At the r²SCAN level, Mn2Ni9Ir (P4/mmm) shows an electric field gradient Vzz at Mn of 0.08 ×10²¹ V/m², an EFG asymmetry (Mn) of 0.00, a magnitude of the Mn quadrupole coupling constant of 0.628 MHz and a highest-frequency Mn NQR line of 0.188 MHz. According to r2SCAN+rVV10, BaSnP2 (I-42d) has a Ba 5p orbital occupancy per atom of 6.0, a centroid of the occupied Ba 5p PDOS (E_VBM = 0) of -13.76 eV, a Sn 5s orbital occupancy per atom of 1.2, a centroid of the occupied Sn 5s PDOS (E_VBM = 0) of -8.76 eV, a Sn 5p orbital occupancy per atom of 2.3 and a P 3p orbital occupancy per atom of 4.2.